DFT results

Q: What does DFT (PBEsol) give for Ti₄Co₃ intermetallic in #148?
A: The frequency of the lowest Γ-point optical mode (negative values denote imaginary frequencies) is 117.5 1/cm.

Task: estimate the SevenNet-l3i5 (machine-learned potential) result for the niobium chromium nitride Nb₃CrN₃ in #71.
Answer: frequency of the lowest Γ-point optical mode (negative values denote imaginary frequencies) -249.0 1/cm

Task: estimate the DFT (PBEsol) result for RhRu₆Pt intermetallic in #187.
Answer: frequency of the lowest Γ-point optical mode (negative values denote imaginary frequencies) 119.7 1/cm

Q: What does DFT (PBEsol) give for the iron aluminum germanide Fe₃Al₂Ge in #164?
A: The frequency of the lowest Γ-point optical mode (negative values denote imaginary frequencies) is 182.9 1/cm.

Task: estimate the rVV10 result for CF₄ in #15 (at 4 GPa).
Answer: frequency of the lowest Γ-point optical mode (negative values denote imaginary frequencies) 75.13 1/cm

Task: estimate the PET-OMat-S (machine-learned potential) result for the lanthanum iron iridium germanide La₂FeIr₄Ge₃ in #115 (remark: not the ground state).
Answer: frequency of the lowest Γ-point optical mode (negative values denote imaginary frequencies) 57.00 1/cm

Q: What does SevenNet-l3i5 (machine-learned potential) give for YAu₂InAl intermetallic in #129?
A: The frequency of the lowest Γ-point optical mode (negative values denote imaginary frequencies) is 31.23 1/cm.

Task: estimate the MACE-MPA-0 (machine-learned potential) result for Ru₄NiCu₅ intermetallic in #156.
Answer: frequency of the lowest Γ-point optical mode (negative values denote imaginary frequencies) 36.28 1/cm

Q: What does SevenNet-l3i5 (machine-learned potential) give for IrNi11 in P-62m?
A: The frequency of the lowest Γ-point optical mode (negative values denote imaginary frequencies) is 87.48 1/cm.

Q: What does DFT (PBEsol) give for SnCd₄SiO₈ in #10?
A: The frequency of the lowest Γ-point optical mode (negative values denote imaginary frequencies) is 22.70 1/cm.

Task: estimate the rVV10 result for C₁₂H₁₆NiO₂S₈ in #2 (at 2 GPa).
Answer: frequency of the lowest Γ-point optical mode (negative values denote imaginary frequencies) 58.92 1/cm

Task: estimate the DFT (PBEsol) result for PdAuSn4 in P4/mmm.
Answer: frequency of the lowest Γ-point optical mode (negative values denote imaginary frequencies) 48.95 1/cm

Task: estimate the SevenNet-0 (machine-learned potential) result for the iron silicide Fe₁₁Si in #65.
Answer: frequency of the lowest Γ-point optical mode (negative values denote imaginary frequencies) 62.76 1/cm

Q: What does MACE-MPA-0 (machine-learned potential) give for FeRh₄ZnIn₂ intermetallic in #123?
A: The frequency of the lowest Γ-point optical mode (negative values denote imaginary frequencies) is 83.48 1/cm.

Q: What does MACE-MPA-0 (machine-learned potential) give for the tantalum chromium aluminum carbide Ta₂Cr₂AlC₃ in #194?
A: The frequency of the lowest Γ-point optical mode (negative values denote imaginary frequencies) is 44.03 1/cm.

Task: estimate the MEAM (force field) result for hcp Pd in P63/mmc.
Answer: frequency of the lowest Γ-point optical mode (negative values denote imaginary frequencies) 86.22 1/cm

Task: estimate the PET-OMAD-S (machine-learned potential) result for the cesium sodium telluride Cs₃NaTe₄ in #71.
Answer: frequency of the lowest Γ-point optical mode (negative values denote imaginary frequencies) -35.54 1/cm

Q: What does SevenNet-l3i5 (machine-learned potential) give for MnRu₅Sn₆ intermetallic in #12?
A: The frequency of the lowest Γ-point optical mode (negative values denote imaginary frequencies) is 41.71 1/cm.

Task: estimate the PET-MAD-S 1.6+D3(BJ) (machine-learned potential) result for NaH₂I in #11 (remark: doubtful).
Answer: frequency of the lowest Γ-point optical mode (negative values denote imaginary frequencies) 37.78 1/cm

Task: estimate the MACE-MPA-0 (machine-learned potential) result for ScNbCoZn intermetallic in #99.
Answer: frequency of the lowest Γ-point optical mode (negative values denote imaginary frequencies) 86.59 1/cm

Task: estimate the r2SCAN meta-GGA result for alpha-ThSi2-type LaSi₂.
Answer: frequency of the lowest Γ-point optical mode (negative values denote imaginary frequencies) 106.3 1/cm

Task: estimate the PET-OMat-S (machine-learned potential) result for Ta₂Ir₅Rh intermetallic in #38.
Answer: frequency of the lowest Γ-point optical mode (negative values denote imaginary frequencies) 98.48 1/cm

Q: What does DFT (PBEsol) give for the rubidium tin oxide Rb₂Sn₂O₃ in #166 (+2.4% shear strain between [1-100] and [0001])?
A: The frequency of the lowest Γ-point optical mode (negative values denote imaginary frequencies) is 36.78 1/cm.

Task: estimate the PET-OMAD-S (machine-learned potential) result for Ga₄Pb₄GeS₁₂ in #114 (+1.2% biaxial strain in the (001) plane).
Answer: frequency of the lowest Γ-point optical mode (negative values denote imaginary frequencies) 26.10 1/cm